DFT results

gas-phase dissociative electron attachment e⁻ + SiCl2(NHtBu) → SiCl(NHtBu) + Cl⁻; r2SCAN-D4//ωB97X-D3(BJ) (remark: not checked against measurements); 0 K thermochemical threshold energy -0.60 eV
the gas-phase ion-pair formation e⁻ + CHI3 → CI3⁺ + H⁻ + e⁻; r2SCAN-D4//ωB97X-D3(BJ) (remark: not checked against measurements); 0 K thermochemical threshold energy 10.38 eV
gas-phase dissociative ionization e⁻ + Hf(EtCp)(NMe2)2 → Hf(NMe2)2⁺ + EtCp + 2 e⁻; PBE0-D3(BJ)//ωB97X-D3(BJ) (remark: not checked against measurements); 0 K thermochemical threshold energy 9.84 eV
gas-phase ion-pair formation e⁻ + Et2O → CH3CH2OCH2CH2⁺ (rearranged) + H⁻ + e⁻, parent molecule: diethyl ether; PBE0-D3(BJ)//ωB97X-D3(BJ) (remark: not checked against measurements); 0 K thermochemical threshold energy 9.43 eV